First-principles data

YbTaF₇ [P2₁/m] by r2SCAN -> mean net atomic charge of Yb from Bader analysis 1.89 e, mean net atomic charge of Ta from Bader analysis 3.21 e, mean net atomic charge of F from Bader analysis -0.73 e
α-sodium hexafluoroarsenate by r2SCAN with spin–orbit coupling -> E_g (r2SCAN+SOC) 6.68 eV
Sr₂Au₃Ge [Pmm2] by r2SCAN -> interband contribution to ε_2 at 0.5 eV 19, interband contribution to ε_2 at 0.75 eV 15, interband contribution to ε_2 at 1 eV 22, interband contribution to ε_2 at 1.25 eV 26, interband contribution to ε_2 at 1.5 eV 18, interband contribution to ε_2 at 2 eV 12
BaSi2B2O8 [Pnma] by HSE06 -> calculated E_g 7.5 eV
Ba4Bi2O [I4mm] by r2SCAN+rVV10 -> volume 37 Å³/atom
Ni₉Zn₂Al [P4/mmm] by r2SCAN -> elastic constant C11 252 GPa, elastic constant C12 169 GPa, elastic constant C13 167 GPa, elastic constant C33 253 GPa, elastic constant C44 134 GPa, elastic constant C66 134 GPa
PdCuZn3 [Pnma] by r2SCAN -> small-sphere absorption in water over the 400–700 nm range 26 μm²/μm³, small-sphere absorption in water over the 700–1350 nm range 1.6 μm²/μm³
Sc₂VPt₉ [P4/mmm] by r2SCAN -> D(E_F) with spin-orbit interaction 0.65 per eV per atom, E_coh with spin-orbit coupling 5.81 eV/atom
Mg₂Ni₅Si₄ [Fmmm] by r2SCAN -> mean Mg Bader volume 6.0 Å³, mean Ni Bader volume 15.2 Å³, mean Si Bader volume 15.4 Å³
CaZrP₂ [R3̄m] by r2SCAN -> plasma frequency 2.04 eV, root-mean-square Fermi velocity 5.63 ×10⁵ m/s, electrical resistivity times electron MFP 67.4 ×10⁻¹⁶ Ω m², minimum plasma frequency 1.77 eV, plasma frequency along the direction where it is highest 2.17 eV, figure of merit ρλ along the optimal transport axis 60.4 ×10⁻¹⁶ Ω m²
EuPdGa₃ [Cmcm] by r2SCAN -> elastic constant C44 44.3 GPa, elastic constant C55 64.6 GPa, elastic constant C66 35.7 GPa
VFeNiGa [I-4m2] by r2SCAN -> mean net atomic charge of V from Bader analysis 0.99 e, mean net atomic charge of Fe from Bader analysis -0.31 e, mean net atomic charge of Ni from Bader analysis -0.63 e, mean net atomic charge of Ga from Bader analysis -0.05 e